Computed values

- ZnTiO3 [Pna2_1], (001) plane strained biaxially by +3%: PBE (remark: doubtful) minimum first-shell coordination distance d_min of Zn 2.009 angstrom, longest Zn–neighbour distance in the first coordination sphere 2.156 angstrom
- MnZnTe2 [Cm]: PBE minimum first-shell coordination distance d_min of Zn 2.672 angstrom, longest Zn–neighbour distance in the first coordination sphere 2.682 angstrom
- Zn2SO [Cm]: PBEsol minimum first-shell coordination distance d_min of Zn 1.960 angstrom, longest Zn–neighbour distance in the first coordination sphere 2.024 angstrom
- ordered Cd0.5Zn0.5Al2O4 [Cm]: PBEsol minimum first-shell coordination distance d_min of Zn 1.945 angstrom, longest Zn–neighbour distance in the first coordination sphere 1.991 angstrom
- Mg2ZnO3 [C2/m]: PBE minimum first-shell coordination distance d_min of Zn 2.160 angstrom, longest Zn–neighbour distance in the first coordination sphere 2.172 angstrom
- Sc3Zn2InO8 [Cm]: PBE minimum first-shell coordination distance d_min of Zn 1.989 angstrom, longest Zn–neighbour distance in the first coordination sphere 2.067 angstrom
- ZnSiN2 [P2_1/c]: PBE minimum first-shell coordination distance d_min of Zn 1.984 angstrom, longest Zn–neighbour distance in the first coordination sphere 2.118 angstrom
- CdZn3S3Se [Pm]: PBEsol minimum first-shell coordination distance d_min of Zn 2.303 angstrom, longest Zn–neighbour distance in the first coordination sphere 2.455 angstrom